Simulation summary

ωB97X-D3(BJ) predicts that gaseous MoF2Cl⁺ (triplet, cation of: chlorodifluoromolybdenum) has a Hirshfeld charge of the molybdenum atom of 1.16 e, a Hirshfeld partial charge on each fluorine atom of -0.10 e, a Hirshfeld charge of the chlorine atom of 0.05 e, an unpaired spin population on molybdenum from Hirshfeld analysis of 1.77, an integrated spin density on each F atom (Hirshfeld partitioning) of 0.02 and an unpaired spin population on chlorine from Hirshfeld analysis of 0.20.

ωB97X-D3(BJ) predicts that gaseous Mo(SiH3)F5 (name: pentafluoro(silyl)molybdenum) has a Hirshfeld charge of the molybdenum atom of 0.95 e, a net Hirshfeld charge of the SiH3 fragment of 0.12 e, a minimum Hirshfeld charge on a single F atom of -0.22 e and a highest Hirshfeld charge on any F atom of -0.19 e.